Computed values

r²SCAN run on In11S16 [P-4m2, No. 115] finished: shear modulus of elasticity = 18.5 GPa, elastic modulus = 49.8 GPa, Poisson ratio (ν) = 0.34, crystallographic density Dx = 4.54 g/cc, hydrostatic bulk modulus = 53.3 GPa, universal anisotropy index (5G_V/GR + KV/KR − 6) = 1.4
r²SCAN run on ScMg4Ag [P4/mmm, No. 123] finished: magnetization M = 0.00 Bohr magnetons per atom
r2SCAN+rVV10 shifted to the HSE06 gap run on Cs3SrGe2Cl9 [P-3m1, No. 164] finished: refractive index at 589 nm (E ⊥ c) = 2.01, refractive index along the c axis at 589 nm = 1.99
r2SCAN+rVV10 run on C22H18 [P-1, No. 2] finished: E_f = 0.28 eV per atom
r2SCAN+U run on triiron tetraoxide (Fe3O4) [P21, No. 4] finished: formation energy relative to the convex hull = 14 meV atom⁻¹, crystallographic density Dx = 5.06 g/cc [experiment: Fe3O4 (magnetite, Fd-3m): density 5.2 g/cm³ (synthetic)]
r2SCAN+rVV10 run on C19H24Cl2N2O9 [P1, No. 1] finished: band-gap shift per unit pressure = -9.0 meV/GPa, computed volume deformation potential of the band gap aV = 0.12 eV, computed volume deformation potential of the minimum direct band gap = -0.16 eV, hydrostatic bulk modulus = 13.3 GPa
r2SCAN+rVV10 shifted to the HSE06 gap run on RbCu2PuBr6 [R-3] finished: refractive index extrapolated to infinite wavelength = 1.78, electronic part of the relative permittivity (εel) = 3.16, real part of the complex refractive index at 589 nm = 1.83, long-wavelength birefringence = 0.108, birefringence value (Δn) at λ = 589 nm = 0.135, Abbe no. = 14
r²SCAN run on AcAg2BSe4 [I222, No. 23] finished: average QTAIM atomic volume of Ag = 20.9 Å^3, average QTAIM atomic volume of Ac = 25.5 Å^3, average QTAIM atomic volume of B = 6.7 Å^3, average QTAIM atomic volume of Se = 27.6 Å^3